Calculated properties

Formula & Space group & Method & V/N [Å3/atom] \\
\hline
cubic Mg$_{2}$NiPd & Fm$\bar{3}$m & PET-OMat-S (machine-learned potential) & 15.1 \\